Computed values

an isolated pair of neutral Al and Ir atoms, lowest electronic state found, relative to the separate atoms by scalar-relativistic LDA (remark: not checked against measurements; lacks spin-orbit coupling, which matters here) → E_int at R = 1.5 Å 6.837 eV, E_int at R = 1.6 Å 2.410 eV, E_int at R = 1.8 Å -2.547 eV, E_int at R = 2 Å -4.427 eV
Si-N acid hydrolysis of Si(OSiH3)2(OH)-NHSiH3 (SiON cluster model) by H3O⁺(aq), 1 M etchant, 3 more waters treated explicitly, associative channel by B3LYP-D4/C-PCM (remark: this method missed its lab check; ωB97M-V's Si-N barriers are far below those from measured etch rates) → ΔG at 25 °C from the lower to the upper of the two points defining the ωB97M-V barrier 53.7 kJ mol⁻¹
amorphous In-Ga-Zn oxide (In:Ga:Zn = 1:3:2), O atom (bonded to 3 Ga; 3.66 Å from the defect) at interstitial H (charge -1; as a hydroxyl; nearest metals Ga at 2.5 Å, Zn at 2.5 Å, Ga at 2.6 Å, In at 3.0 Å and Zn at 3.4 Å) by r2SCAN (remark: such values missed their lab check; a learned potential made the glass; metals trap two of the electrons, and in HSE06 such forms are almost never as stable as charge +1) → C_Q(¹⁷O) 5.35 MHz, asymmetry parameter η of the electric field gradient tensor 0.53
aqueous oxidation of the Si-H bond of Si(SiH3)(PH2)(OH)-H (a cluster model of silicon with phosphorus) by H2O2, multistep oxidation in 1 M etchant with 3 extra explicit solvent waters by LC-ωPBE-D3(BJ)/SMD//B3LYP-D4 (remark: this method missed its lab check; in ωB97M-V/SMD it lies below a neighboring minimum, so is no barrier from that side) → Gibbs energy of activation for TS1 measured from the separated reactants (Si-O formation and H transfer, 25 °C) 74.4 kJ mol⁻¹
wurtzite zinc oxide, defect pair of Cu substituting for Zn and N substituting for O (CuZn–NO), charge +2, spin 1, about Cs symmetry, nucleus: O with 4 Zn at 1.94 to 1.97 Å, 2.89 Å from the atom with the most spin, mean of 2 alike by PBEsol on HSE06 geometries → ¹⁷O A_iso -5.13 MHz, ¹⁷O anisotropic hfi parameter (A∥ − a)/2 -1.67 MHz, CQ(¹⁷O) 0.58 MHz, N↑ − N↓ in the atom's Voronoi cell 0.021 electrons
Cu4Sc3Si4 [Immm, #71], structure optimized with r2SCAN, axes chosen so that c > b > a by LAK → ballistic conductance per unit area across the (001) plane 0.183 ×10¹⁵ S/m², ballistic conductance per unit area across the (100) plane 0.308 ×10¹⁵ S/m², ballistic conductance per unit area across the (010) plane 0.266 ×10¹⁵ S/m², ballistic conductance per unit area across the (110) plane 0.316 ×10¹⁵ S/m², ballistic conductance per unit area across the (101) plane 0.300 ×10¹⁵ S/m², ballistic conductance per unit area across the (011) plane 0.263 ×10¹⁵ S/m²
gaseous GeCl3(NHtBu), name: (tert-butylamino)trichlorogermane by ωB97X-D3(BJ) → q_Hirshfeld(Ge) 0.45 e, per-atom Cl Hirshfeld charge -0.14 e, Hirshfeld charge on the tert-butylamido ligand -0.05 e
Mo(PF3)6* → Mo(PF3)5* + PF3* on Si-terminated tetragonal MoSi2(112) by harmonic transition-state theory on RPBE//rev-vdW-DF2 → log10 of the reverse rate constant in s⁻¹ at 300 °C, per site at unit coverages 7.1, log10 of the reactive sticking coefficient at 300 °C -22.9